[DFT-PBEsol] KIn2Ga2(1 0 0) slab (space group I4/mmm, no. 139), 4.6 Å slab (remark: doubtful): DOS within ~0.2 eV of E_F = 0.515 states/eV per atom
[DFT-PBE] NbSi2, film, in (0001) orientation,, ~9 Å thick: DOS within ~0.2 eV of E_F = 0.768 states/eV per atom
[SCAN] LiAg2Ge, film, in (110) orientation,, around 9 angstroms thick, outermost silver swapped out for indium: DOS within ~0.2 eV of E_F = 0.249 states/eV per atom
[DFT-PBEsol] Zr3Al, film, in (111) orientation,, around 8 angstroms thick, outermost aluminum swapped out for magnesium: DOS within ~0.2 eV of E_F = 1.567 states/eV per atom
[DFT-PBE] ordered Ta0.25Nb0.75(1 1 0) slab (space group Fm-3m, no. 225), 9.3 Å slab: DOS within ~0.2 eV of E_F = 1.238 states/eV per atom
[DFT-PBEsol] Mn2InB2(1 0 0) slab (space group Cmmm, no. 65), 4.3 Å slab (remark: doubtful): DOS within ~0.2 eV of E_F = 1.452 states/eV per atom
[r2SCAN+D3(BJ)] 4Ha-NbSe2, 2D slab, 2-layer slab: DOS within ~0.2 eV of E_F = 0.896 states/eV per atom
[DFT-PBEsol] ordered W0.5Mo0.5Si2(0 1 0) slab (space group Cmmm, no. 65), 11.7 Å slab: DOS within ~0.2 eV of E_F = 0.416 states/eV per atom
[LDA (VWN)] 1T-TiSe2 (space group P-3m1), sheet, 3 layers: DOS within ~0.2 eV of E_F = 0.312 states/eV per atom
[r2SCAN+rVV10] YCl (space group R-3m, no. 166), 2D slab, 2-layer slab: DOS within ~0.2 eV of E_F = 1.621 states/eV per atom
[DFT-PBEsol] NbMoCr2N2(1 1 0) slab (space group P4mm, no. 99), 4.2 Å slab (remark: doubtful): DOS within ~0.2 eV of E_F = 0.995 states/eV per atom
[DFT-PBE] Si3CGe2 (space group I-4m2), (100) surface, 7.2 Å film: DOS within ~0.2 eV of E_F = 0.241 states/eV per atom
[PBE+D3(BJ)] HfSnSe4 (space group P2/m, no. 10): DOS within ~0.2 eV of E_F = 0.226 states/eV per atom
[DFT-PBE] MnFe2Co(0 1 0) slab (space group Imm2, no. 44), 6.0 Å slab: DOS within ~0.2 eV of E_F = 1.294 states/eV per atom, spin polarization P close to the Fermi level = -19.77 %, largest on-site spin moment = 3.208 μ_B
[DFT-PBEsol] RuNi(1 0 0) slab (space group C2/m, no. 12), 8.3 Å slab: DOS within ~0.2 eV of E_F = 1.366 states/eV per atom
[DFT-PBEsol] Sn2CGe (space group Pmn21, no. 31): DOS within ~0.2 eV of E_F = 0.093 states/eV per atom
[DFT-r2SCAN] GeAs (space group I4mm, no. 107): DOS within ~0.2 eV of E_F = 0.238 states/eV per atom, ⟨v_F⟩ = 14.17 10⁵ m/s
[DFT-PBEsol] LaNi2SiGe (space group I4mm, no. 107): DOS within ~0.2 eV of E_F = 0.781 states/eV per atom
[DFT-PBEsol] NbW2Mo2(0 1 0) slab (space group Fmmm, no. 69), 4.5 Å slab: DOS within ~0.2 eV of E_F = 1.013 states/eV per atom
[DFT-PBEsol] monoclinic CuF2(0 1 0) slab (space group P21/c, no. 14), 4.6 Å slab (remark: doubtful): DOS within ~0.2 eV of E_F = 1.050 states/eV per atom
[DFT-PBE] NiAs2, (001) film, about 9 Å thick, with Co for the outermost Ni: DOS within ~0.2 eV of E_F = 0.546 states/eV per atom
[DFT (LDA)] Ga2BAsSb2 (space group Imm2, no. 44): DOS within ~0.2 eV of E_F = 0.071 states/eV per atom
[DFT-PBEsol] PdAuSn8(0 1 0) slab (space group C222, no. 21), 11.7 Å slab (remark: doubtful): DOS within ~0.2 eV of E_F = 0.447 states/eV per atom
[DFT-r2SCAN] TiTaCN(11-20) slab (space group R3m, no. 160), 6.1 Å slab: DOS within ~0.2 eV of E_F = 0.417 states/eV per atom
[DFT-PBEsol] TiMoN (space group I41md): DOS within ~0.2 eV of E_F = 0.811 states/eV per atom
[DFT-r2SCAN] HfZrCO (space group R3m, no. 160): DOS within ~0.2 eV of E_F = 0.264 states/eV per atom, ⟨v_F⟩ = 7.065 10⁵ m/s
[DFT-r2SCAN] TiNbGeSi3 (space group C2, no. 5): DOS within ~0.2 eV of E_F = 0.260 states/eV per atom
[DFT-PBEsol] TaMn2Al (space group Fm-3m, no. 225): DOS within ~0.2 eV of E_F = 0.767 states/eV per atom, ⟨v_F⟩ = 2.295 10⁵ m/s, spin polarization P close to the Fermi level = -93.42 %, largest on-site spin moment = 1.121 μ_B
[r2SCAN+SOC] WC-type NbN (space group P-6m2), (11-20) surface, 8.8 Å film: DOS within ~0.2 eV of E_F = 0.537 states/eV per atom
[DFT-PBE] fluorite-type AuIn2(1 1 1) slab, 15.5 Å slab: DOS within ~0.2 eV of E_F = 0.398 states/eV per atom
[DFT-PBE] WMo2 (space group Fmmm, no. 69): DOS within ~0.2 eV of E_F = 0.570 states/eV per atom, ⟨v_F⟩ = 7.350 10⁵ m/s
[DFT (LDA)] MnNiSe2 (space group R3m, no. 160), 2D slab, 1-layer: DOS within ~0.2 eV of E_F = 0.504 states/eV per atom, spin polarization P close to the Fermi level = 53.48 %, largest on-site spin moment = 3.594 μ_B